First-principles data

r²SCAN predicts that orthorhombic Fe3O3N (#46) has a crystallographic density Dx of 5.24 g/cm³, a signed distance to the hull of all other phases (positive above) of 52 meV atom⁻¹, a cohesive energy of the solid of 5.11 eV per atom and a DOS at EF of 0.07 per eV per atom.
r²SCAN predicts that tetragonal SrCrO2 (#123) has a crystallographic density Dx of 5.27 g/cm³, a signed distance to the hull of all other phases (positive above) of 30 meV atom⁻¹ and a cohesive energy of the solid of 5.27 eV per atom.
r²SCAN gives monoclinic Tl8Bi2O7 (#3) a crystallographic density Dx of 9.15 g/cm³, a signed distance to the hull of all other phases (positive above) of 49 meV atom⁻¹ and a cohesive energy of the solid of 3.22 eV per atom.
r²SCAN predicts that monazite lanthanum chromate(V) has a crystallographic density Dx of 5.14 g/cm³, a signed distance to the hull of all other phases (positive above) of -9 meV atom⁻¹ and a cohesive energy of the solid of 5.96 eV per atom.
Experiment gives CdSb6S8I4 (triclinic) a density of 4.86 g/cm³ (calculated from X-ray cell). r²SCAN+rVV10 predicts that triclinic CdSb6S8I4 (#2) has a crystallographic density Dx of 4.89 g/cm³, a signed distance to the hull of all other phases (positive above) of 0 meV atom⁻¹ and a cohesive energy of the solid of 2.96 eV per atom.
r²SCAN predicts that cubic Na2TlAs (#225) has a crystallographic density Dx of 5.71 g/cm³, a signed distance to the hull of all other phases (positive above) of 51 meV atom⁻¹ and a cohesive energy of the solid of 2.13 eV per atom.
r²SCAN+rVV10 predicts that rhombohedral InGeTe3 (#148) has a crystallographic density Dx of 5.93 g/cm³, a signed distance to the hull of all other phases (positive above) of -28 meV atom⁻¹ and a cohesive energy of the solid of 3.09 eV per atom.
r²SCAN predicts that monoclinic Na7Ge2SbO10 (#12) has a crystallographic density Dx of 4.47 g/cm³, a signed distance to the hull of all other phases (positive above) of 76 meV atom⁻¹ and a cohesive energy of the solid of 4.14 eV per atom.
As measured, FeBeSi (Γ) has a density of 5.13 g/cm³. r²SCAN predicts that tetragonal FeBeSi (#129) has a crystallographic density Dx of 5.20 g/cm³ and a cohesive energy of the solid of 4.49 eV per atom.
r²SCAN gives cubic PtPb2 (#225) a crystallographic density Dx of 13.13 g/cm³, a signed distance to the hull of all other phases (positive above) of 8 meV atom⁻¹, a cohesive energy of the solid of 4.00 eV per atom and a DOS at EF of 0.45 per eV per atom.
PBE gives cubic K2MgIrO6 (#225) a crystallographic density Dx of 5.07 g/cm³, a signed distance to the hull of all other phases (positive above) of 23 meV atom⁻¹, a cohesive energy of the solid of 4.26 eV per atom and a DOS at EF of 0.56 per eV per atom.
r²SCAN gives orthorhombic YbPt (#63) a crystallographic density Dx of 14.04 g/cm³, a cohesive energy of the solid of 5.05 eV per atom and a DOS at EF of 2.03 per eV per atom.